First-principles data

PBE0-D3(BJ)//ωB97X-D3(BJ) gives the gas-phase dissociative electron attachment e⁻ + SiHMe → SiMe⁻ + H (remark: not checked against measurements) a thermochemical threshold at 0 K of 2.16 eV.

PBE0-D3(BJ)//ωB97X-D3(BJ) gives the process e⁻ + AlH2(SH) → AlH2⁻ + SH (DEA, gas phase) (remark: not checked against measurements) a thermochemical threshold at 0 K of 3.01 eV.